{"compound": "CaAgBi2(112)", "space_group": "P4/nmm, #129", "method": "r2SCAN+rVV10", "E_surf [J m⁻²]": 0.68}
{"compound": "Ga4SnSb2Te", "space_group": "I-4, #82", "method": "r2SCAN+rVV10", "ΔHf [eV/atom]": -0.18}
{"compound": "ZnSnC8O8N12H20Cl4", "space_group": "P1", "system": "no spin", "method": "HSE06+D3", "ΔHf [eV/atom]": -0.69}
{"compound": "CoAl2O4", "space_group": "Fd-3m", "method": "r2SCAN+rVV10", "ΔHf [eV/atom]": -2.77, "experimental value": "formation enthalpy = -1947 kJ/mol (298 K)"}
{"compound": "Ta4AlC3", "space_group": "P6_3/mmc, #194", "system": "B in an interstitial position", "method": "r2SCAN", "remark": "with one C atom pushed out of its site, with the framework broken", "binding energy of a single interstitial B atom [eV]": -1.42}
{"compound": "SmGaTe2", "space_group": "R-3m", "method": "r2SCAN+rVV10", "ρ [g/cm3]": 6.26, "decomposition energy (negative if stable) [meV per atom]": 106}
{"compound": "PbMgI4", "space_group": "P2/m, #10", "method": "HSE06", "theoretical direct band gap [eV]": 3.72}
{"compound": "InGaS3", "space_group": "Cmc2_1, #36", "system": "neutral S vacancy, sulfur chemical potential at its upper limit", "method": "HSE06+D3", "defect formation energy [eV]": 2.45}
{"compound": "Al4SnC4", "space_group": "P63mc", "method": "r2SCAN", "net magnetic moment μ [μB per atom]": 0.00}
{"compound": "carbon dioxide-I", "system": "substitutional Ga impurity at the C site", "method": "the study of a defect (r2SCAN+rVV10, along one configuration coordinate)", "remark": "relaxed again to a volume 8% smaller than its try's", "defect luminescence FWHM at 300 K [eV]": 0.90, "defect electron-phonon coupling strength (Huang-Rhys S)": 7.6}
{"compound": "Mg2ZnO3", "space_group": "P-3m1", "system": "gap: HSE06", "method": "the Bethe-Salpeter equation (on r2SCAN's bands)", "BSE binding energy of the lowest singlet exciton [eV]": 0.463, "E(first bright exciton) − E(S1) [meV]": 344, "E(first non-dark singlet) − E(S1) [meV]": 317, "total oscillator strength of the lowest bright exciton [per nm³]": 0.38, "oscillator strength of the first bright exciton along its strongest polarization direction [per nm³]": 1.1, "singlet–triplet energy gap ΔEST [meV]": 84.6}
{"compound": "K2Nb3Se6", "space_group": "Amm2, #38", "method": "r2SCAN", "ρ [g/cm3]": 5.10, "decomposition energy (negative if stable) [meV per atom]": 6, "cohesive energy [eV/atom]": 4.50, "total density of states (TDOS) at EF [per eV per atom]": 0.42}